compound, space group, system, theory, remark, result
BaIr₂Ga₅, Immm, -, SevenNet-0 (machine-learned potential), -, wavenumber of the lowest-lying optical phonon at the Brillouin zone centre (negative if imaginary) -41.33 cm⁻¹
HfZrO₄, I4₁/a, -, DFT (PBEsol), -, "wavenumber of the lowest-lying optical phonon at the Brillouin zone centre (negative if imaginary) 85.58 cm⁻¹; relative permittivity εr (electronic contribution, averaged over directions) 5.365; mean long-wavelength refractive index 2.316; Δn (ne − no) -0.115"
C₂H₆N₁₀O₂, P1̄, under 2 GPa pressure, r²SCAN+D3(BJ), -, wavenumber of the lowest-lying optical phonon at the Brillouin zone centre (negative if imaginary) 68.25 cm⁻¹
V₄CuTe₈, F4̄3m, -, PET-OMat-S (machine-learned potential), -, wavenumber of the lowest-lying optical phonon at the Brillouin zone centre (negative if imaginary) 67.50 cm⁻¹
Co4AsP3O4, Cm, -, PET-MAD-S 1.6 (machine-learned potential), -, wavenumber of the lowest-lying optical phonon at the Brillouin zone centre (negative if imaginary) 161.5 cm⁻¹
rock-salt InN, Fm3̄m, "-2.4% (001) biaxial strain, out-of-plane dimension fixed", WC, -, wavenumber of the lowest-lying optical phonon at the Brillouin zone centre (negative if imaginary) 260.2 cm⁻¹
Co7Ni3, C2/m, -, DFT (PBEsol), -, wavenumber of the lowest-lying optical phonon at the Brillouin zone centre (negative if imaginary) 136.9 cm⁻¹
Ti2RhAl3, Cmmm, -, MACE-MPA-0 (machine-learned potential), -, wavenumber of the lowest-lying optical phonon at the Brillouin zone centre (negative if imaginary) 107.9 cm⁻¹
Cd₃Sn₂Se₂Te₃, C2/m, -, PET-OMat-S (machine-learned potential), -, wavenumber of the lowest-lying optical phonon at the Brillouin zone centre (negative if imaginary) -35.82 cm⁻¹
Na₂LaScTe₄, P2/m, -, PET-OMat-S (machine-learned potential), -, wavenumber of the lowest-lying optical phonon at the Brillouin zone centre (negative if imaginary) 46.77 cm⁻¹
Ca8Co, Fm-3m, -, HISS, -, wavenumber of the lowest-lying optical phonon at the Brillouin zone centre (negative if imaginary) 63.25 cm⁻¹
Zr2IrAu, Pmc21, -, PET-OMat-S (machine-learned potential), -, wavenumber of the lowest-lying optical phonon at the Brillouin zone centre (negative if imaginary) 64.93 cm⁻¹
Mg₇In, P6̄m2, -, MACE-MPA-0 (machine-learned potential), -, wavenumber of the lowest-lying optical phonon at the Brillouin zone centre (negative if imaginary) 80.83 cm⁻¹
Ti6Ga2C, P4/mmm, -, PET-OMat-S (machine-learned potential), -, wavenumber of the lowest-lying optical phonon at the Brillouin zone centre (negative if imaginary) 132.3 cm⁻¹
WCo4Pt, F-43m, -, DFT (r2SCAN), "doubtful: the run may have ended in a false, metastable or unconverged electronic or spin state", wavenumber of the lowest-lying optical phonon at the Brillouin zone centre (negative if imaginary) -275.6 cm⁻¹
Y₃Pt₄As₄, Immm, -, PET-OMat-S (machine-learned potential), -, wavenumber of the lowest-lying optical phonon at the Brillouin zone centre (negative if imaginary) -63.82 cm⁻¹
SrAgSb, P6̄m2, -, DFT (PBEsol), -, wavenumber of the lowest-lying optical phonon at the Brillouin zone centre (negative if imaginary) 32.42 cm⁻¹
PbSiGe2, Pmm2, -, DFT (PBEsol), -, wavenumber of the lowest-lying optical phonon at the Brillouin zone centre (negative if imaginary) 35.55 cm⁻¹
FeCu₂Ga, P4/mmm, -, DFT-LDA, -, wavenumber of the lowest-lying optical phonon at the Brillouin zone centre (negative if imaginary) 164.6 cm⁻¹
RhCuAl4, C2/m, -, PET-OMat-S (machine-learned potential), -, wavenumber of the lowest-lying optical phonon at the Brillouin zone centre (negative if imaginary) 104.8 cm⁻¹
BaSr₃Sc₂O₆, C2, -, SevenNet-l3i5 (machine-learned potential), -, wavenumber of the lowest-lying optical phonon at the Brillouin zone centre (negative if imaginary) -38.03 cm⁻¹
URhGa₅, P4/mmm, -, DFT (r2SCAN), -, wavenumber of the lowest-lying optical phonon at the Brillouin zone centre (negative if imaginary) 99.98 cm⁻¹
TaRuCoPt, Pmmm, -, BEEF-vdW, -, wavenumber of the lowest-lying optical phonon at the Brillouin zone centre (negative if imaginary) 105.5 cm⁻¹
NaAlTiSe₄, I4̄, -, SevenNet-l3i5+D3(BJ) (machine-learned potential), -, wavenumber of the lowest-lying optical phonon at the Brillouin zone centre (negative if imaginary) 46.82 cm⁻¹